{"formula": "gold dialuminide", "sg": "Fm-3m, no. 225", "case": "freestanding 1.04 nm thick membrane with (111) surface orientation, made, 9 atomic layers, Al termination top and bottom, bulk-truncated d12(Al–Au) = 0.87 Å", "xc": "PBEsol on rescaled r²SCAN geometries", "remark": "not checked against measurements", "energy per atom relative to the bulk crystal at 0 K [eV per atom]": 0.267, "surface excess energy based on nominal area at 0 K [J m⁻²]": 1.23}